compound	symmetry	system	method	remark	result
SnGeSi<sub>4</sub>	P3m1, #156	-	DFT-r2SCAN	-	elastic tensor component C<sub>13</sub> 34.27 GPa; elastic tensor component C<sub>33</sub> 173.1 GPa; elastic tensor component C<sub>44</sub> 49.33 GPa; Hill-averaged Poisson ratio 0.215; empirical Vickers hardness estimate 8.349 GPa; polycrystalline longitudinal elastic wave velocity v<sub>l</sub> 6.430 km s⁻¹
NiIrSi<sub>2</sub>	Pmn2<sub>1</sub>, #31	+0.75% shear, axes [100] and [001]	DFT (LDA)	-	density of states N(E) averaged over approximately E<sub>F</sub> ± 0.2 eV 0.179 states/eV per atom; strain energy E<sub>s</sub> 0.283 meV per atom; shearing stress 0.926 GPa
Ca2SnZrO6	Fm-3m	at 15 GPa	DFT-PBEsol	without LO-TO splitting	ω<sub>max</sub>(Γ) 975 cm⁻¹
RuPdNi2Si4	Pm	-	BLYP	-	density of states N(E) averaged over approximately E<sub>F</sub> ± 0.2 eV 0.346 states/eV per atom
CoAl2	I4/mmm	-	DFT-PBE	-	formation energy per atom -0.31 eV atom⁻¹
MgPbC2N4	C2/m	-	PET-OMAD-S (machine-learned potential)	without LO-TO splitting	ω<sub>max</sub>(Γ) 2009 cm⁻¹
cubic tricobalt tetroxide	-	-	vdW-DF-cx	not the ground state	net magnetization 0.42 μB per atom
wurtzite InAs	P63mc	-	PBE+D3	-	lowest zone-centre optic mode frequency (negative when imaginary) 37.02 cm⁻¹